First-principles data

Q: What does LAK on r²SCAN geometries give for an O atom (bonded to 2 In, 1 Ga and 1 Zn at 1.86 to 2.30 Å) in amorphous InGaZnO4 (cooled at 270 K/ps) (defect-free, quenched sample 1) (remark: such values missed their lab check; a learned potential made the glass)?
A: The NQCC C_Q for ¹⁷O is -2.03 MHz.